H-terminated 4H-SiC(0001) (one H per surface Si atom), etch step (*C)3SiH + HCl(g) → (*C)2SiHCl + *CH (HCl breaking the Si-C back bond), 0.98 nm² cell
functional: r2SCAN+rVV10
remark: on the hexagonally stacked one of this polytype's two terraces
Si-Cl distance at the transition state (a bond that the reaction forms): 2.54 Å
C-H distance at the transition state (a bond that the reaction forms): 1.32 Å
scissile Cl–H bond length in the transition structure: 1.65 Å
scissile Si–C bond length in the transition structure: 2.17 Å
lower limit for the imaginary reaction-coordinate frequency of the activated complex: 721 cm^-1

Si(100)-(2×1):H with one H per dimer atom, etch step (*Si)2(*SiH)SiH + HCl(g) → (*Si)2SiHCl + *SiH2 (HCl breaking the Si-Si dimer bond; doped with P; P in place of a subsurface Si, two bonds from the site), 1.18 nm² cell
functional: r2SCAN+rVV10
Si-Cl distance at the transition state (a bond that the reaction forms): 3.09 Å
Si-H distance at the transition state (a bond that the reaction forms): 1.71 Å
scissile Cl–H bond length in the transition structure: 1.63 Å
scissile Si–Si bond length in the transition-state geometry: 3.16 Å
lower limit for the imaginary reaction-coordinate frequency of the activated complex: 576 cm^-1

(100)-(2×1) Si0.5Ge0.5 with one Cl on each dimer atom, etch step (*Si)SiCl3 + HCl(g) → *SiH + SiCl4(g) (HCl breaking the last Si-Si back bond; once the site has reacted with 2 Cl2), 1.22 nm² cell
functional: r2SCAN+rVV10
remark: includes the strain of a crowded layer; one random arrangement of the alloy; other bonds change too; the saddle covers only a later part of the step
silicon-chlorine distance in the transition-state geometry, for the bond that forms: 2.78 Å
silicon-hydrogen distance in the transition-state geometry, for the bond that forms: 1.68 Å
Cl-H separation at the saddle point (bond broken in the reaction): 1.68 Å
r‡(Si-Si), bond cleaved in the reaction: 5.23 Å
lower bound on the barrier's imaginary frequency along the reaction coordinate at the transition state: 546 cm^-1

amorphous SiO2 with 1.4 free OH per nm², etch step (*O)3SiF + HCl(g) → (*O)2SiClF + *OH (HCl breaking the Si-O back bond), at the Si that starts bonded to F at 1.58, O at 1.62, O at 1.64 and O at 1.66 Å, whose 1.66 Å bond breaks, 1.45 nm² cell
functional: r2SCAN+rVV10
remark: one patch of a glass that a learned potential made; one site of one small amorphous model; the surface is metastable, as it has a lower form
Si-Cl distance at the transition state (a bond that the reaction forms): 2.84 Å
O-H distance at the transition state (a bond that the reaction forms): 1.06 Å
scissile Cl–H bond length in the transition structure: 1.77 Å
scissile Si–O bond length in the transition structure: 1.87 Å

clean TiN (100) facet, reaction Si2Cl6 → Si(SiCl3)Cl2* + Cl*, 1.16 nm² cell
functional: r2SCAN+rVV10
remark: an unconfirmed saddle
d_TS(Si–Cl) of the bond cleaved in the reaction: 2.95 Å
lower bound for the imaginary normal-mode frequency of the first-order saddle point: 37 cm^-1

clean Mo(110), reaction SiH2Cl2 → SiH2Cl* + Cl* (dissociative adsorption), 1.12 nm² cell
functional: r2SCAN+rVV10
TS bond length of the Si–Cl bond that is cleaved: 2.48 Å
lower bound on the size of the imaginary frequency along the reaction coordinate at the TS: 118 cm^-1